Simulation summary

At the DFT (r2SCAN) level, SrZn7Al5 in Imm2 shows a width of hyperbolic range of 0.00 eV and a mean interband ε2 from 800 to 2500 nm of 78.
At the DFT (r2SCAN) level, Au2Sb in #63 shows a width of hyperbolic range of 0.00 eV and a mean interband ε2 from 800 to 2500 nm of 55.
At the DFT (r2SCAN) level, Sr2Rh2Cu3 in #12 shows a width of hyperbolic range of 0.00 eV and a mean interband ε2 from 800 to 2500 nm of 31.
According to DFT (r2SCAN), La4Mg5Co2 in #10 has a width of hyperbolic range of 0.00 eV and a mean interband ε2 from 800 to 2500 nm of 44.